Computed values

At the PBE0-D3(BJ)/SMD//B3LYP-D4 level, the reaction of the OH⁻ anion with Sn(OH)3–OSn(OH)3 (model compound for SnO2) that cleaves the Sn–O linkage in water (1 further explicit water, etchant at 1 mol/L, hydrolysis) (remark: this method missed its lab check; includes the metal's uptake of water; the metal may hold too few waters; with so few waters the separated reactants lie too high, so the etchant seems too reactive; forms with a further bridge, which can be much lower, were left out) shows a free energy of the pre-reaction complex with respect to the isolated reactants at 25 °C of -123.7 kJ/mol, an activation free energy ΔG‡ for breaking the Sn-O bond at 25 °C (referenced to infinitely separated reactants) of -84.7 kJ/mol and a product-complex free energy at 25 °C, referenced to the free reactants of -90.6 kJ/mol.
According to ωB97M-V/C-PCM//B3LYP-D4, the aqueous oxidation of the Si-Ge bond of SiH-Ge at a corner of a ten-atom cage cut from silicon and capped with H, as on a (111) face, with Si elsewhere (a cluster model of SiGe) by H2O2 (3 more waters included explicitly, 1 mol dm⁻³ etchant, oxidation proceeds stepwise) (remark: this method missed its lab check) has a free energy of the pre-reaction complex with respect to the isolated reactants at 25 °C of 37.9 kJ/mol, a free energy of the adduct intermediate relative to the isolated reactants at 25 °C of 109.1 kJ/mol, a free energy of the second transition state (formation of the Ge-O bond, cleavage of the Si-Ge and O-O bonds and hydrogen transfer) with respect to the isolated reactants at 25 °C of 148.2 kJ/mol and a product-complex free energy at 25 °C, referenced to the free reactants of -366.2 kJ/mol.
At the PBE0-D3(BJ)/SMD//B3LYP-D4 level, the aqueous oxidation of the Si-Si bond of Si(SiH3)(OH)2-SiH3 (a cluster model of silicon) by H2O2 with F⁻ (3 further explicit waters, etchant at 1 mol/L, its parts already together, multistep oxidation) (remark: this method missed its lab check) shows a free energy of the pre-reaction complex with respect to the isolated reactants at 25 °C of 4.4 kJ/mol, a free energy of the adduct intermediate relative to the isolated reactants at 25 °C of 51.9 kJ/mol, a free energy of the second transition state (formation of the Si-O bond, cleavage of the Si-Si and O-O bonds and 2 hydrogen transfers) with respect to the isolated reactants at 25 °C of 46.4 kJ/mol and a product-complex free energy at 25 °C, referenced to the free reactants of -519.1 kJ/mol.
At the PBE0-D3(BJ)/SMD//B3LYP-D4 level, the aqueous oxidation of the Si-H bond of Si(SiH3)(CH3)(OH)-H (a cluster model of silicon with carbon) by HO2⁻ (3 more waters included explicitly, 1 mol dm⁻³ etchant, oxidation proceeds stepwise) (remark: this method missed its lab check) shows a free energy of the pre-reaction complex with respect to the isolated reactants at 25 °C of -9.3 kJ/mol, a free energy of the adduct intermediate relative to the isolated reactants at 25 °C of 18.9 kJ/mol, a relative Gibbs energy of TS2 at 25 °C (forming H-O, breaking Si-H and O-O, transferring H, separated reactants = 0) of 50.3 kJ/mol and a product-complex free energy at 25 °C, referenced to the free reactants of -437.0 kJ/mol.
At the LC-ωPBE-D3(BJ)/SMD//B3LYP-D4 level, the aqueous cleavage of the Si-N bond of SiF3-N(SiH3)2 (a cluster model of silicon nitride) by H3PO4 (3 further explicit waters, etchant at 1 mol/L, associative path) (remark: this method missed its lab check) shows a free energy of the pre-reaction complex with respect to the isolated reactants at 25 °C of 29.8 kJ/mol, a Gibbs free energy change at 25 °C from the separated reactants to transition state 1 (Si-O bond-forming step) of 30.0 kJ/mol, a relative Gibbs energy of intermediate 1 (adduct, 25 °C, separated reactants = 0) of 9.8 kJ/mol, a G_rel of the 2nd TS (H transfer, 25 °C, reference: reactants at infinite separation) of 36.0 kJ/mol, a G_rel of intermediate 2 (adduct, 25 °C, reference: reactants at infinite separation) of 10.5 kJ/mol and a G_rel of the 3rd TS (Si-N bond-breaking step, T = 25 °C, zero at isolated reactants) of 31.0 kJ/mol.
According to LC-ωPBE-D3(BJ)/SMD//B3LYP-D4, the reaction of the OH⁻ anion with Si(OH)3–NHBH2 (model compound for SiBN) that cleaves the Si–N linkage in water (associative attack at 1 molar etchant, with 3 more water molecules included explicitly) (remark: this method missed its lab check) has a free energy of the pre-reaction complex with respect to the isolated reactants at 25 °C of -8.1 kJ/mol, a Gibbs free energy change at 25 °C from the separated reactants to transition state 1 (Si-O bond-forming step) of 51.7 kJ/mol, a free energy of the adduct intermediate relative to the isolated reactants at 25 °C of 22.0 kJ/mol, a Gibbs free energy ΔG at 25 °C of the second transition state, in which the Si–N bond breaks and H is transferred, referenced to infinitely separated reactants of 71.4 kJ/mol and a product-complex free energy at 25 °C, referenced to the free reactants of -51.0 kJ/mol.
According to ωB97M-V/SMD//B3LYP-D4, the aqueous cleavage of the Ge-Sn bond of GeH2(OH)-SnH3 (a cluster model of GeSn) by OH⁻ (3 further explicit waters, etchant at 1 mol/L, direct path with no adduct) (remark: this method missed its lab check) has a free energy of the pre-reaction complex with respect to the isolated reactants at 25 °C of 16.8 kJ/mol, a relative free energy of the first TS at 25 °C (Ge–O formation, Ge–Sn rupture and H transfer, separated reactants taken as zero) of 77.1 kJ/mol, a G_rel of the intermediate after bond scission and attachment of a new group to the center (25 °C, reference: separated reactants) of 22.3 kJ/mol, a G_rel of the 2nd TS (H transfer, 25 °C, reference: reactants at infinite separation) of 76.0 kJ/mol and a product-complex free energy at 25 °C, referenced to the free reactants of 17.0 kJ/mol.
According to LC-ωPBE-D3(BJ)/SMD//B3LYP-D4, the breaking of the germanium-hydrogen bond in Ge(SiH3)F2-H (a molecular model of SiGe) by the F⁻ ion in water (associative attack at 1 molar etchant, with 3 more water molecules included explicitly) (remark: this method missed its lab check) has a free energy of the pre-reaction complex with respect to the isolated reactants at 25 °C of 39.0 kJ/mol, a free energy of the adduct intermediate relative to the isolated reactants at 25 °C of 11.8 kJ/mol, a Gibbs energy of the second transition state relative to the separated reactants (Ge-O forms, Ge-H breaks and 3 H transfers, 25 °C) of 145.7 kJ/mol and a product-complex free energy at 25 °C, referenced to the free reactants of -18.9 kJ/mol.
According to ωB97M-V/SMD//B3LYP-D4, the reaction of the OH⁻ anion with Ga(OH)2(H2O)–SbH2 (model compound for GaSb) that cleaves the Ga–Sb linkage in water (hydrolytic pathway, 1 M etchant, 3 added explicit waters) (remark: this method missed its lab check; includes the metal's uptake of water; the metal may hold too few waters) has a free energy of the pre-reaction complex with respect to the isolated reactants at 25 °C of -47.8 kJ/mol, a ΔG(TS1) vs. separated reactants (Ga-O forms, Ga-Sb breaks, 25 °C) of 27.8 kJ/mol, a Gibbs energy of the intermediate relative to the separated reactants (with the bond broken and no new group other than water on the metal, 25 °C) of 14.4 kJ/mol, a G_rel of the 2nd TS (H transfer, 25 °C, reference: reactants at infinite separation) of 28.2 kJ/mol and a product-complex free energy at 25 °C, referenced to the free reactants of -45.7 kJ/mol.
At the ωB97M-V/SMD//B3LYP-D4 level, aq. H2O2 oxidation of GeH2(OH)-SiH3 (Ge-Si bond, SiGe cluster model) (3 more waters included explicitly, 1 mol dm⁻³ etchant, oxidation proceeds stepwise) (remark: this method missed its lab check) shows a free energy of the pre-reaction complex with respect to the isolated reactants at 25 °C of 22.9 kJ/mol, a free energy of activation from the separated reactants to the first transition state at 25 °C (Si–O bond formation with 2 hydrogen transfers) of 87.0 kJ/mol, a free energy ΔG_int at 25 °C of the reaction intermediate prior to bond scission relative to the free reactants of 57.7 kJ/mol, a Gibbs energy of the second transition state relative to the separated reactants (Ge-O forms, Ge-Si breaks, O-O breaks and 2 H transfers, 25 °C) of 95.7 kJ/mol and a product-complex free energy at 25 °C, referenced to the free reactants of -431.3 kJ/mol.
According to ωB97M-V/C-PCM//B3LYP-D4, the aqueous cleavage of the Si-N bond of Si(SiH3)(NH2)2-NHSiH3 (a cluster model of silicon-rich nitride) by F⁻ (3 further explicit waters, etchant at 1 mol/L, associative path) (remark: this method missed its lab check) has a free energy of the pre-reaction complex with respect to the isolated reactants at 25 °C of 32.9 kJ/mol, a Gibbs free energy change at 25 °C from the separated reactants to transition state 1 (Si-F bond-forming step) of 59.4 kJ/mol, a relative Gibbs energy of intermediate 1 (adduct, 25 °C, separated reactants = 0) of 32.6 kJ/mol, a G_rel of intermediate 2 (adduct, 25 °C, reference: reactants at infinite separation) of 72.0 kJ/mol and a product-complex free energy at 25 °C, referenced to the free reactants of 15.7 kJ/mol.
At the ωB97M-V/SMD//B3LYP-D4 level, the aqueous cleavage of the Si-O bond of Si(OH)2-O in the ring Si(OH)2O(SiH2O) (a cluster model of strained SiO2) by water (helped by H3PO4) (3 further explicit waters, etchant at 1 mol/L, associative path) (remark: this method missed its lab check) shows a free energy of the pre-reaction complex with respect to the isolated reactants at 25 °C of 21.4 kJ/mol, a Gibbs free energy change at 25 °C from the separated reactants to transition state 1 (Si-O bond-forming step) of 32.6 kJ/mol, a free energy of the adduct intermediate relative to the isolated reactants at 25 °C of 20.4 kJ/mol and a product-complex free energy at 25 °C, referenced to the free reactants of -82.4 kJ/mol.
At the LC-ωPBE-D3(BJ)/SMD//B3LYP-D4 level, the aqueous cleavage of the Si-Si bond of Si(AsH2)(SiH3)(OH)-SiH3 (a cluster model of silicon with arsenic) by OH⁻ (associative attack at 1 molar etchant, with 3 more water molecules included explicitly) (remark: this method missed its lab check) shows a free energy of the pre-reaction complex with respect to the isolated reactants at 25 °C of -10.7 kJ/mol, a Gibbs free energy change at 25 °C from the separated reactants to transition state 1 (Si-O bond-forming step) of 48.9 kJ/mol, a relative Gibbs energy of intermediate 1 (adduct, 25 °C, separated reactants = 0) of 10.8 kJ/mol, a relative Gibbs energy of TS2 (Si-Si cleavage, 25 °C, separated reactants = 0) of 43.9 kJ/mol, a relative free energy of the bond-cleaved second intermediate bearing a new group on its center (25 °C, sum of isolated reactants set to zero) of 19.4 kJ/mol and a G_rel of the 3rd TS (H transfer, T = 25 °C, zero at separated reactants) of 15.8 kJ/mol.
At the LC-ωPBE-D3(BJ)/SMD//B3LYP-D4 level, the Ge–H cleavage reaction of GeF3-H with HF2⁻ in water (associative attack at 1 molar etchant, with 3 more water molecules included explicitly) (remark: this method missed its lab check) shows a free energy of the pre-reaction complex with respect to the isolated reactants at 25 °C of 36.5 kJ/mol, a relative Gibbs energy of intermediate 1 (adduct, 25 °C, separated reactants = 0) of -14.0 kJ/mol, a Gibbs free energy of TS2 (Ge–F bond formation with H transfer) relative to the separated reactants at 25 °C of 0.0 kJ/mol, a G_rel of intermediate 2 (adduct, 25 °C, reference: reactants at infinite separation) of -9.5 kJ/mol, a Gibbs energy of the third transition state relative to the separated reactants (Ge-H breaks and H transfer, 25 °C) of 46.5 kJ/mol and a product-complex free energy at 25 °C, referenced to the free reactants of -66.2 kJ/mol.
At the r2SCAN-D4/SMD//B3LYP-D4 level, the aqueous cleavage of the Si-N bond of Si(CH3)2(NH2)-NHSiH3 (a cluster model of SiCN) by F⁻ (3 further explicit waters, etchant at 1 mol/L, associative path) (remark: this method missed its lab check) shows a free energy of the pre-reaction complex with respect to the isolated reactants at 25 °C of 17.5 kJ/mol, a Gibbs free energy change at 25 °C from the separated reactants to transition state 1 (Si-F bond-forming step) of 82.3 kJ/mol, a free energy of the adduct intermediate relative to the isolated reactants at 25 °C of 73.7 kJ/mol, a Gibbs free energy ΔG at 25 °C of the second transition state, in which the Si–N bond breaks and H is transferred, referenced to infinitely separated reactants of 84.2 kJ/mol and a product-complex free energy at 25 °C, referenced to the free reactants of 45.9 kJ/mol.
According to ωB97M-V/C-PCM//B3LYP-D4, the aqueous cleavage of the Si-N bond of Si(NHSiH3)2F-NHSiH3 (a cluster model of silicon nitride) by water (helped by NH4⁺) (associative attack at 1 molar etchant, with 3 more water molecules included explicitly) (remark: this method missed its lab check) has a free energy of the pre-reaction complex with respect to the isolated reactants at 25 °C of 35.3 kJ/mol, a Gibbs free energy change at 25 °C from the separated reactants to transition state 1 (Si-O bond-forming step) of 68.9 kJ/mol, a relative Gibbs energy of intermediate 1 (adduct, 25 °C, separated reactants = 0) of 56.1 kJ/mol, a G_rel of intermediate 2 (adduct, 25 °C, reference: reactants at infinite separation) of 83.1 kJ/mol, a ΔG(separated reactants → adduct IM3) at 25 °C of 83.2 kJ/mol and a ΔG of adduct intermediate IM4 with respect to the separate reactants at 25 °C of 23.9 kJ/mol.
According to ωB97M-V/C-PCM//B3LYP-D4, the aqueous cleavage of the Si-N bond of Si(NH2)3-NHSi(NH2)3 (a cluster model of silicon nitride) by HF with H3O⁺ (3 further explicit waters, etchant at 1 mol/L, its parts already together, associative path) (remark: this method missed its lab check) has a free energy of the pre-reaction complex with respect to the isolated reactants at 25 °C of -88.4 kJ/mol, a Gibbs free energy change at 25 °C from the separated reactants to transition state 1 (Si-F bond-forming step) of -65.4 kJ/mol, a relative Gibbs energy of intermediate 1 (adduct, 25 °C, separated reactants = 0) of -128.8 kJ/mol, a G_rel of the 2nd TS (H transfer, 25 °C, reference: reactants at infinite separation) of -102.8 kJ/mol, a G_rel of intermediate 2 (adduct, 25 °C, reference: reactants at infinite separation) of -138.0 kJ/mol and a ΔG‡ for Si-O bond formation via TS3 measured from the separated reactants at 25 °C of -84.1 kJ/mol.
According to LC-ωPBE-D3(BJ)/SMD//B3LYP-D4, the aqueous GeH(GeH3)(OH)–H + F⁻ reaction (Ge–H scission, cluster model of germanium) (associative attack at 1 molar etchant, with 3 more water molecules included explicitly) (remark: this method missed its lab check) has a free energy of the pre-reaction complex with respect to the isolated reactants at 25 °C of 30.7 kJ/mol, a Gibbs free energy change at 25 °C from the separated reactants to transition state 1 (Ge-F bond-forming step) of 109.0 kJ/mol, a relative Gibbs energy of intermediate 1 (adduct, 25 °C, separated reactants = 0) of 69.7 kJ/mol, a relative free energy of the bond-cleaved second intermediate bearing a new group on its center (25 °C, sum of isolated reactants set to zero) of 151.5 kJ/mol and a product-complex free energy at 25 °C, referenced to the free reactants of 37.7 kJ/mol.
At the ωB97M-V/SMD//B3LYP-D4 level, the reaction of the HF2⁻ anion with GeH(GeH3)2–SiH3 (model compound for SiGe) that cleaves the Ge–Si linkage in water (direct mechanism with no adduct intermediate, 3 additional explicit waters, etchant concentration 1 mol/L) (remark: this method missed its lab check) shows a free energy of the pre-reaction complex with respect to the isolated reactants at 25 °C of 31.6 kJ/mol, a G_rel of the intermediate after bond scission and attachment of a new group to the center (25 °C, reference: separated reactants) of 173.8 kJ/mol, a G(TS2) − G(separated reactants) at 25 °C (TS2: Ge–O formation + 2 H transfers) of 178.0 kJ/mol and a product-complex free energy at 25 °C, referenced to the free reactants of 25.4 kJ/mol.
At the r2SCAN-D4/SMD//B3LYP-D4 level, the aqueous cleavage of the Ge-O bond of Ge(GeH3)3-OGeH3 (a cluster model of germanium's native oxide) by water (3 additional explicit water molecules, pure water, direct pathway without an adduct) (remark: this method missed its lab check) shows a free energy of the pre-reaction complex with respect to the isolated reactants at 25 °C of 9.4 kJ/mol, a free-energy barrier from the separated reactants for forming one Ge–O bond and cleaving another Ge–O bond with 4 hydrogen transfers at 25 °C of 92.4 kJ/mol and a product-complex free energy at 25 °C, referenced to the free reactants of 18.4 kJ/mol.
According to ωB97M-V/C-PCM//B3LYP-D4, the aqueous cleavage of the Sn-N bond of Sn(OH)3-NHSn(OH)3 (a cluster model of the oxidised surface of a nitride of Sn) by HF with H3O⁺ (3 further explicit waters, etchant at 1 mol/L, its parts already together, a path on which the metal first binds the new group) (remark: this method missed its lab check; includes the metal's uptake of water; the metal may hold too few waters; forms with a further bridge, which can be much lower, were left out) has a free energy of the pre-reaction complex with respect to the isolated reactants at 25 °C of -114.1 kJ/mol, a Gibbs free energy change at 25 °C from the separated reactants to transition state 1 (Sn-F bond-forming step) of -101.3 kJ/mol, a Gibbs free energy of the intermediate (bond intact, new non-water ligand on the metal) relative to the separated reactants at 25 °C of -178.4 kJ/mol, a G_rel(TS2) at 25 °C (Sn–N bond rupture, isolated reactants = 0) of -92.3 kJ/mol and a product-complex free energy at 25 °C, referenced to the free reactants of -172.6 kJ/mol.
According to ωB97M-V/SMD//B3LYP-D4, Si–Si bond cleavage by water in the Si cluster model Si(OH)3-SiH3 in the aqueous phase (no further explicit waters, etchant at 1 mol/L, direct path with no adduct) (remark: this method missed its lab check) has a free energy of the pre-reaction complex with respect to the isolated reactants at 25 °C of 7.5 kJ/mol, a Gibbs energy of the transition state relative to the separated reactants (Si-O forms, Si-Si breaks and H transfer, 25 °C) of 146.6 kJ/mol and a product-complex free energy at 25 °C, referenced to the free reactants of -102.1 kJ/mol.
At the LC-ωPBE-D3(BJ)/SMD//B3LYP-D4 level, the reaction of the HF2⁻ anion with Si(OH)3–OSi(OH)3 (model compound for SiO2) that cleaves the Si–O linkage in water (associative attack at 1 molar etchant, with 4 more water molecules included explicitly) (remark: this method missed its lab check) shows a free energy of the pre-reaction complex with respect to the isolated reactants at 25 °C of -5.3 kJ/mol, a Gibbs free energy change at 25 °C from the separated reactants to transition state 1 (Si-F bond-forming step) of 39.2 kJ/mol, a free energy of the adduct intermediate relative to the isolated reactants at 25 °C of 17.9 kJ/mol, a Gibbs free energy ΔG at 25 °C of the second transition state, in which the Si–O bond breaks and H is transferred, referenced to infinitely separated reactants of 34.1 kJ/mol and a product-complex free energy at 25 °C, referenced to the free reactants of -2.5 kJ/mol.
According to LC-ωPBE-D3(BJ)/SMD//B3LYP-D4, the aqueous-phase hydrolysis of the Si-N linkage by H3O⁺ in the Si(CH3)2(NH2)-NHSiH3 cluster representing SiCN (associative attack at 1 molar etchant, with 3 more water molecules included explicitly) (remark: this method missed its lab check) has a free energy of the pre-reaction complex with respect to the isolated reactants at 25 °C of -27.8 kJ/mol, a free energy of activation from the separated reactants to the first transition state at 25 °C (Si–O bond formation with 2 hydrogen transfers) of 20.3 kJ/mol, a relative Gibbs energy of intermediate 1 (adduct, 25 °C, separated reactants = 0) of 11.7 kJ/mol, a G_rel of the 2nd TS (H transfer, 25 °C, reference: reactants at infinite separation) of 11.5 kJ/mol, a G_rel of intermediate 2 (adduct, 25 °C, reference: reactants at infinite separation) of -41.3 kJ/mol and a G_rel of the 3rd TS (Si-N bond-breaking step, T = 25 °C, zero at isolated reactants) of -26.8 kJ/mol.